DFT results

transition-state theory on RPBE//r2SCAN+rVV10 predicts that the reaction SH* → S* + H* (decomposition of an adsorbed fragment; the group's H moves to a surface Si atom that is two bonds from its site, and its S atom bonds to a surface Si atom that is two bonds from its site) at the two atoms of one dimer (Si-SH and Si-H) on Si(001) 2×1 surface without co-adsorbates (2.36 nm² cell) (remark: r2SCAN+rVV10 missed its lab check on barriers; a spin crossing wasn't calculated) has a lg(k/s⁻¹), path start → TS, at 400 °C of 7.7, a lg(k/s⁻¹), path start → TS, at 600 °C of 8.7, a lg(k/s⁻¹), path start → TS, at 800 °C of 9.4 and a lg(k/s⁻¹), path start → TS, at 1000 °C of 9.9.
a collision-limit estimate on ωB97M(2)//PBE0-D3(BJ) with Lindemann falloff gives the gas-phase reaction CH3Cl → CH3 + Cl (remark: not checked against measurements) an upper-limit log10 k (k in s⁻¹) at 300 °C with 100 Pa of N2 as bath gas of -19.0.
r2SCAN-D4//ωB97X-D3(BJ) predicts that the gas-phase electron-impact dissociative ionization e + FeBr2(CO)2 → FeBr2(CO)⁺ + CO + 2e (remark: not checked against measurements) has a thermodynamic threshold (T = 0 K) of 9.67 eV.
HSE06 on r2SCAN+rVV10 geometries predicts that wurtzite GaN co-doped with Li (12.5% of cation sites) and Nb (12.5% of cation sites) (stress-free, one quasi-random Ga36Li6Nb6N48 cell, lowest unconstrained path found for polarization reversal in 48 formula units) (remark: not checked against measurements; the saddle is unconfirmed) has an energy barrier to polarisation reversal, ΔE_b of 60.8 meV per formula unit.
HSE06 + one-dimensional multiphonon theory gives interstitial Hf in monoclinic HfO2 [P21/c] (net spin 0 μB at charge 0 and 1 μB at charge -1) (remark: near or past the s-wave limit, so it only shows fast capture; such values missed their lab check badly, and real capture can be far faster) a σ_n(T = 300 K) for direct multiphonon capture of an electron at a defect of charge 0 of 1.4e-14 cm², a σ_n(T = 150 K) for direct multiphonon capture of an electron at a defect of charge 0 of 1.5e-14 cm², a σ_n(T = 450 K) for direct multiphonon capture of an electron at a defect of charge 0 of 1.2e-14 cm², a direct multiphonon rate coefficient for electron capture at T = 300 K into the defect with initial charge q = 0 of 1.3e-07 cm³/s and a thermal activation energy of σ_n near 300 K, electron capture at q = 0 of -0.01 eV.
CCSD(T)//PBE0-D3(BJ) predicts that the gas-phase reaction Hf(SiH3)Cl3 → HfCl3 + SiH3 (remark: not checked against measurements) has a bond dissociation enthalpy at 298 K of 255.1 kJ mol⁻¹.
r²SCAN gives Sn at a (11-21)[1-100] STGB in hcp Ru (substituting for Ru, 4.77 solute atoms per nm²) (remark: the solute changed the boundary's structure) a min. Sn-Ru interatomic distance, d_min of 2.55 Å, a Q_Bader of solute Sn of 0.65 e and an additional expansion perpendicular to the boundary plane vs. the clean boundary of 0.15 Å.
ωB97X-D3(BJ) gives gaseous AlBr2I (name: dibromoiodoaluminium) a mode 1 harmonic frequency (6 modes sorted low to high) of 78 cm⁻¹, a mode 2 harmonic frequency (6 modes sorted low to high) of 86 cm⁻¹, a mode 3 harmonic frequency (6 modes sorted low to high) of 164 cm⁻¹, a mode 4 harmonic frequency (6 modes sorted low to high) of 215 cm⁻¹, a mode 5 harmonic frequency (6 modes sorted low to high) of 492 cm⁻¹ and a mode 6 harmonic frequency (6 modes sorted low to high) of 521 cm⁻¹.
LC-ωPBE-D3(BJ)/SMD//B3LYP-D4 predicts that the attack of aqueous F⁻, accompanied by NH4⁺, on SiO2 (modeled by the Si(OH)3-OSi(OH)3 cluster) with rupture of the Si–O bond (3 further explicit waters, etchant at 1 mol/L, its parts already together, associative path) (remark: this method missed its lab check; the change with temperature is unreliable) has a log10 of the Eyring rate constant per bond (s⁻¹) at 80 °C and 1 M preassociated etchant of 2.9.
r²SCAN gives a Ga atom (bonded to 4 O; 3.68 Å from the defect) at an O vacancy holding two H (charge 0; as two H on metals; the missing O was bonded to 3 In and 1 Ga; nearest metals Ga at 1.7 Å, In at 2.1 Å, In at 2.3 Å, In at 2.6 Å and Zn at 3.4 Å) in InGaZnO4 with an amorphous structure (remark: such values missed their lab check; a learned potential made the glass) a ⁷¹Ga QCC (C_Q) of 23.2 MHz and a η (EFG) of 0.57.
r²SCAN predicts that polar orthorhombic (Pca21) HfO2 with Mn on 9.38% of the cation sites and compensating vacancies on 4.69% of the O sites (stress-free, one quasi-random Hf29Mn3O61 cell) (remark: not checked against measurements; the polar phase is strongly distorted; uncertain, as one strain is very soft) has a Hill bulk modulus, B_H of 192 GPa and a VRH shear modulus of 75 GPa.
harmonic transition-state theory on r2SCAN+rVV10//rev-vdW-DF2 gives the reaction Ni(tmeda)Cl* → NiCl* + tmeda* on Al/Ni-terminated NiAl(110) (tmeda: tetramethylethylenediamine) (remark: the same calculation in rev-vdW-DF2 missed its lab check on barriers) a log10 of the rate constant of the forward reaction in s⁻¹ at 200 °C of 5.4, a log10 of the rate constant of the forward reaction in s⁻¹ at 300 °C of 6.8, a log10 of the rate constant of the forward reaction in s⁻¹ at 400 °C of 7.8 and a common logarithm of the rate constant of the back reaction in s⁻¹ per site, at 300 °C and unit coverages of 10.0.
r2SCAN+rVV10 on rescaled rev-vdW-DF2 geometries predicts that a single Ag_Ir defect on a site 0.7 Å under the stepped (211) surface of Ir (remark: the same calculation in rev-vdW-DF2 missed its lab check on pure metals) has a substitution energy E_sub (Ag on the Ir site, elemental solid reference states) of 0.24 eV and an E_seg (vs. equivalent site 4.6 Å deep, negative when this site is preferred) of -1.35 eV.
r2SCAN+rVV10 on rescaled rev-vdW-DF2 geometries predicts that one Ti atom replacing one Si atom 1.9 Å under the Si-terminated (10-12) face of TaSi2 (remark: the same calculation in rev-vdW-DF2 missed its lab check on pure metals) has a substitution energy E_sub (Ti on the Si site, elemental solid reference states) of 1.00 eV and an E_seg (vs. equivalent site 4.2 Å deep, negative when this site is preferred) of 0.07 eV.
LC-ωPBE-D3(BJ)/SMD//B3LYP-D4 with no outer waters predicts that aqueous complex formation ([Co(H2O)6]^2+ + CH3O3S^- = [Co(CH3O3S)(H2O)5]^+ + H2O) (ligand, in any protonation state: methanesulfonate) (remark: the same calculation in ωB97M-V/SMD missed its lab check; the method's mean absolute error on like measurements is 8.8 log units) has a log10 of the complex formation constant at 25 °C of 2.4.
r²SCAN gives indium at the aluminum position in Y3Al5O12 garnet (on the 16a site with 6 O neighbours at a mean 1.92 Å) (remark: this charge state isn't settled) a nearest-neighbour distance d_NN of In (neighbour: O), charge +1 of 2.11 Å and an off-center distance of the In dopant, charge state +1 of 0.04 Å.
r2SCAN + transition-state theory predicts that H interstitial in amorphous In-Ga-Zn-O (In:Ga:Zn = 1:3:2) (168-atom sample no. 7) (remark: a learned potential made the glass; the activation energy is too high, to judge by measurements) has a log₁₀ D_eff (cm² s⁻¹) at 100 °C, accounting for trapping in charge state -1, with the Fermi level at the conduction-band minimum of -16.0, a log₁₀ D_eff (cm² s⁻¹) at 200 °C, accounting for trapping in charge state -1, with the Fermi level at the conduction-band minimum of -13.0, a log₁₀ D_eff (cm² s⁻¹) at 300 °C, accounting for trapping in charge state -1, with the Fermi level at the conduction-band minimum of -11.0 and a log₁₀ D_eff (cm² s⁻¹) at 400 °C, accounting for trapping in charge state -1, with the Fermi level at the conduction-band minimum of -9.7.
harmonic transition-state theory on optB88-vdW//rev-vdW-DF2 predicts that the I-transfer step from adsorbed Al(CH3)3I to the Mo(110) surface, Al(CH3)3I* → Al(CH3)3* + I* (remark: the same calculation in rev-vdW-DF2 missed its lab check on barriers; further bonds break past the saddle) has a common logarithm of the rate constant of the back reaction in s⁻¹ per site, at 300 °C and unit coverages of 4.3.
r2SCAN + T-matrix and Boltzmann transport predicts that nickel at the silicon position in 3C-SiC [F-43m, #216] (charge -1, 3 unpaired electrons, no free-carrier scattering, 1e20 defects/cm³) (remark: this method missed its lab check on dopants that give free carriers; the defect's scattering is probably a little low; leaves out scattering by the defect's spin or reorientation) has an average phonon-defect scattering rate at 2 THz of 0.15 ns⁻¹, an average phonon-defect scattering rate at 3 THz of 1.1 ns⁻¹, an average phonon-defect scattering rate at 4 THz of 6.3 ns⁻¹, an average phonon-defect scattering rate at 6 THz of 290 ns⁻¹, an average phonon-defect scattering rate at 8 THz of 88 ns⁻¹ and an average phonon-defect scattering rate at 12 THz of 83 ns⁻¹.
r²SCAN gives an O vacancy holding one H (charge 0; as H on metal; the missing O was bonded to 2 Ga; nearest metals Ga at 1.8 Å, Ga at 2.5 Å, Zn at 2.7 Å, Ga at 2.8 Å and Zn at 3.0 Å) in In-Ga-Zn oxide (amorphous, 1:4:1 metal atomic ratio) (remark: not checked against measurements; a learned potential made the glass; this form is never the stable one in HSE06) an rms width of the whole ESR spectrum from In, Ga and H hyperfine coupling of 110.9 mT, a standard deviation of the complete electron paramagnetic resonance line shape from hyperfine coupling to all indium, gallium and hydrogen nuclei but the single largest contributor of 24.4 mT and a PR_spin (fraction of cell, ≈170 atoms) of 0.037.
LC-ωPBE-D3(BJ)/SMD//B3LYP-D4 with no outer waters predicts that the aqueous conversion of [CoCl5(H2O)]²⁻ (octahedral, singlet) to [CoCl5]²⁻ (trigonal bipyramidal, quintet) (balanced by liquid water) (remark: not checked against measurements; a closed shell was kept, though an open one is lower; a species may have a lower form) has a ΔG°(25 °C) of -20.3 kJ mol⁻¹.
r2SCAN+rVV10 gives the etch step *NH + HCl(g) → Cl (on 1 Zr) + *NH-H (HCl splitting its H-Cl bond; once the site has reacted with 1 HCl) on bare ZrN(100) (1.36 nm² cell) a change in zero-point energy from the adsorbed state to the transition state of -0.04 eV, a zero-point correction to the apparent activation barrier, measured from the separated reactants of 0.01 eV, a zero-point correction to the adsorption energy before reaction of 0.04 eV and a zero-point correction to ΔE_r, infinitely separated reactants to product of 0.21 eV.
transition-state theory with Eckart tunneling on ωB97M-V//ωB97X-D3(BJ) (ωB97X-V for some structures) predicts that WOF4 + CH3OH → W(CH3O)(OH)F4 (addition, gas phase) (remark: not checked against measurements; may be far slower at low pressure) has a log10 of the fraction of collisions leading to reaction at 100 °C (high-pressure limit) of -11.2, a log10 of the fraction of collisions leading to reaction at 200 °C (high-pressure limit) of -10.0, a log10 of the fraction of collisions leading to reaction at 300 °C (high-pressure limit) of -9.2 and a log10 of the fraction of collisions leading to reaction at 400 °C (high-pressure limit) of -8.6.
transition-state theory on optB88-vdW//r2SCAN+rVV10 gives the reaction HfCp(NMe2)3 → Hf(C5H5)(NMe2)2* + NMe2* (HfCp(NMe2)3 = (cyclopentadienyl)tris(dimethylamido)hafnium) at a full inhibitor layer of 1,3-dimethylimidazol-2-ylidene (bound by IMe → C5H7N2* + ½ H2; 3.4 per nm²) on bare Cu(111) (1.48 nm² cell, gas at 10 Pa) (remark: not checked against measurements; a surface atom is drawn up, over an unknown barrier; from a constrained structure, not a true saddle; with estimated vibrations) a log10 of the forward rate constant from the adsorbed state (s⁻¹) at 250 °C of -20.3.